amorphous InGaO_x (In/Ga = 1/5), Ga atom (bonded to 5 O; 3.84 Å from the defect) at an O vacancy with one H 2.8 Å away (charge -1; as H on metal; the missing O was bonded to 3 Ga; the metals nearest to the vacant site are Ga at 1.5 Å, Ga at 1.7 Å, Ga at 2.2 Å, Ga at 3.2 Å and Ga at 3.3 Å) by DFT (r2SCAN) (remark: not checked against measurements; a learned potential made the glass; metals trap two of the electrons, and in HSE06 such forms are almost never as stable as charge +1; without the cell's charged background, about 0.2 eV higher per unit of positive charge; with the core hole its sign may differ) → ΔEB(Ga 1s, initial state) with respect to the pristine-film Ga average -0.41 eV, initial-state Ga 1s core-level binding energy shift relative to the same atom in the defect-free structure -0.34 eV
amorphous GaZnO_x (Ga/Zn = 5/1), Ga atom (bonded to 4 O; 3.59 Å from the defect) at an O vacancy holding two H (charge 0; as two H on metals; the missing O was bonded to 3 Ga; nearest metals Ga at 1.7 Å, Ga at 1.9 Å, Ga at 2.1 Å, Zn at 2.9 Å and Ga at 3.0 Å) by DFT (r2SCAN) (remark: not checked against measurements; a learned potential made the glass; with the core hole its sign may differ) → ΔEB(Ga 1s, initial state) with respect to the pristine-film Ga average 0.09 eV, initial-state Ga 1s core-level binding energy shift relative to the same atom in the defect-free structure -0.14 eV